Within r²SCAN ΔSCF on r²SCAN+rVV10 geometries, an Al atom (bonded to O and 2 C, and to 3 O of the surface) of intact adsorbed AlMe2(OiPr) on bare alpha-Al2O3 (0001) (areal coverage of 0.73 per square nanometer) (remark: not checked against measurements; at best metastable, as a reacted form is lower) is found to have a ΔEb(Al 2p3/2) relative to the Al site with bonds to O and 2 C in an isolated Me2Al(OiPr) molecule of 0.49 eV, an initial-state part of the Al 2p3/2 shift (relative to Al bonded to O and 2 C in gaseous AlMe2(OiPr)) of 1.76 eV and a final-state (screening) part of the Al 2p3/2 shift (relative to Al bonded to O and 2 C in gaseous AlMe2(OiPr)) of -1.27 eV.